DFT-LDA gives a bilayer of α-In2Se3-type In2S3 (fourfold side up) on α-In2Se3-type In2S3 (fourfold side down) midway between AbBcA BaCcB and AbBcA CbAaC stacking (stacking listed bottom to top, anions in uppercase, symmetric dual-gate doping, electronic temperature 300 K, fixed atomic positions) (remark: not checked against measurements) an electronic free energy relative to AbBcA BaCcB stacking with 3×10¹³ holes per cm² of 23.34 meV per unit cell, an electronic free energy relative to AbBcA BaCcB stacking with 1×10¹³ holes per cm² of 23.00 meV per unit cell, an electronic free energy relative to AbBcA BaCcB stacking with 0.3×10¹³ holes per cm² of 22.79 meV per unit cell, an electronic free energy relative to AbBcA BaCcB stacking with no carriers of 22.69 meV per unit cell, an electronic free energy relative to AbBcA BaCcB stacking with 0.3×10¹³ electrons per cm² of 22.70 meV per unit cell and an electronic free energy relative to AbBcA BaCcB stacking with 1×10¹³ electrons per cm² of 22.69 meV per unit cell.